At the r²SCAN+rVV10 level, a surface O atom (bonded to 2 Al, and to Ti of the adsorbate; 0.2 Å above the adsorbate-free surface's top heavy atom) beside intact adsorbed TiCl4 on bare, unpassivated amorphous Al2O3 (adsorption density 0.90 nm⁻²) (remark: one small patch, and a learned potential made the glass; at best metastable, as a reacted form is lower) shows a shortest O–Al bond of 1.78 Å, a length of the longest oxygen–aluminum bond of 1.94 Å and an O–Ti(ads) bond length of 1.98 Å.